Calculated properties

DFT (r2SCAN) gives trigonal ZnPbS2 [#156] a computed bandgap of 0.15 eV. PBE0@PBE predicts that rhombohedral HfBa4O6 [#167] (biaxially strained by -0.5% in the (0001) plane) has a computed bandgap of 5.41 eV. RPBE predicts that α-AlLiO2 [#166] (+2.4% uniaxial deformation along [1-100]) has a computed bandgap of 5.95 eV. HSE06@PBE gives monoclinic AlB2N3 [#8] (+2% uniaxial deformation along [001]) a computed bandgap of 4.23 eV. DFT-LDA predicts that a free-standing 2D crystal of ZrS2 (uniaxially strained by +4% along a shortest lattice vector) has a computed bandgap of 1.00 eV. DFT (PBE) predicts that Cd3STe2 [Cm] (-2.4% biaxial strain in the (001) plane) has a computed bandgap of 0.21 eV. DFT (PBE) predicts that rhombohedral NiRuW4 [#166] has a computed bandgap of 0.00 eV. GW (G0W0 from PBE) predicts that monoclinic AlGaYN3 [#8] has a computed bandgap of 3.50 eV. DFT (PBEsol) gives rhombohedral ordered Na0.5Li0.5NbO3 [#146] a computed bandgap of 3.12 eV. PBE+D4 gives β-In2Se3 [R-3m] (+3% biaxial strain in the (0001) plane) a computed bandgap of 0.00 eV. In experiments on unstrained In2Se3 (β, R-3m), the band gap is 1.31 eV. DFT (PBE) gives hexagonal ZnK6Se4 [#186] (under 1 GPa) a computed bandgap of 1.75 eV. HSE06@PBE predicts that rhombohedral Al2CdGeO6 [#146] has a computed bandgap of 4.19 eV.